DFT results

Formula & Symmetry & System & Method & Remark & Result \\
\hline
beta-Si$_{3}$N$_{4}$ & P6$_{3}$/m & N vacancy defect, N site, CN = 3 (Si), d$_{avg}$ = 1.73 Å, M = 0 μB (q = +3), 1 μB (q = +2) & DFT (r2SCAN) & one charge is never the lowest (negative U); such values missed their lab check & Franck–Condon shift d$_{FC}$ in charge state +3, from the geometry of charge state +2 1.56 eV; electron–phonon coupling strength (Huang–Rhys factor) in charge state +3, from the geometry of charge state +2 50; effective harmonic phonon energy of the q = +3 potential energy curve in the +3/+2 configuration coordinate diagram 28 meV; Franck–Condon shift d$_{FC}$ in charge state +2, from the geometry of charge state +3 2.01 eV; electron–phonon coupling strength (Huang–Rhys factor) in charge state +2, from the geometry of charge state +3 53; effective harmonic phonon energy of the q = +2 potential energy curve in the +3/+2 configuration coordinate diagram 35 meV \\
m-HfO$_{2}$ & - & substitutional Mn impurity at the Hf site, N↑ − N↓ equivalent to 4 μB at q = -1 and 5 μB at q = -2 & DD-r2SCAN & such values missed their lab check & Franck–Condon shift d$_{FC}$ in charge state -1, from the geometry of charge state -2 1.42 eV; electron–phonon coupling strength (Huang–Rhys factor) in charge state -1, from the geometry of charge state -2 31; effective harmonic phonon energy of the q = -1 potential energy curve in the -1/-2 configuration coordinate diagram 41 meV; Franck–Condon shift d$_{FC}$ in charge state -2, from the geometry of charge state -1 1.65 eV; electron–phonon coupling strength (Huang–Rhys factor) in charge state -2, from the geometry of charge state -1 43; effective harmonic phonon energy of the q = -2 potential energy curve in the -1/-2 configuration coordinate diagram 35 meV \\